According to r²SCAN, neutral antisite As on the Sb sublattice (As_Sb) (site 1 of 3) in As3 Ga5 In1 Sb3 [Pmm2] (24-atom simulation cell) has a calculated gap between filled and empty levels of 0.052 eV.
At the r²SCAN level, Be substituting for Cu in Cu3N [Pm-3m] (1 in 24) shows a calculated gap between filled and empty levels of 0.000 eV.